[DFT (PBEsol)] AgYS₂ in R-3m, rhombohedral: lowest optical phonon at the zone centre (negative if imaginary) = 43.12 cm⁻¹, mean electronic relative permittivity = 8.355, long-wavelength refractive index (mean over directions) = 2.890, birefringence (extraordinary less ordinary index) = -0.184
[DFT-LDA] Ti₂Fe₄SnC in P4/mmm, tetragonal, at 5 GPa: lowest optical phonon at the zone centre (negative if imaginary) = -277.1 cm⁻¹
[TPSS] Mg2Si in Fm-3m, on the lattice of Mg2Ge: lowest optical phonon at the zone centre (negative if imaginary) = 252.7 cm⁻¹
[PBE+D3(BJ)] ε-InSe: lowest optical phonon at the zone centre (negative if imaginary) = 14.91 cm⁻¹
[MACE-MPA-0 (machine-learned potential)] RbKAu₂ in Fm-3m, cubic, at 4 GPa: lowest optical phonon at the zone centre (negative if imaginary) = 43.79 cm⁻¹
[SevenNet-l3i5 (machine-learned potential)] HfNb₂VO₈ in Cmmm, orthorhombic: lowest optical phonon at the zone centre (negative if imaginary) = -80.28 cm⁻¹
[PET-OMat-S (machine-learned potential)] La2PbSnS6 in P21/c: lowest optical phonon at the zone centre (negative if imaginary) = -41.25 cm⁻¹
[PET-MAD-S 1.6 (machine-learned potential)] CoAgZn2 in P4/mmm, +1% biaxial strain in the (001) plane: lowest optical phonon at the zone centre (negative if imaginary) = 96.26 cm⁻¹
[SevenNet-0 (machine-learned potential)] YPb₂TaO₆ in P4/mmm, tetragonal: lowest optical phonon at the zone centre (negative if imaginary) = -269.1 cm⁻¹
[PET-OMat-S+D3(BJ) (machine-learned potential)] GeSSe in P6₃mc, hexagonal: lowest optical phonon at the zone centre (negative if imaginary) = 28.89 cm⁻¹
[DFT (PBEsol)] Ga₂SeS, two-dimensional crystal, +3% biaxial strain in its plane: lowest optical phonon at the zone centre (negative if imaginary) = 60.28 cm⁻¹
[DFT (PBEsol)] MgCdBr₄, two-dimensional crystal: lowest optical phonon at the zone centre (negative if imaginary) = 57.78 cm⁻¹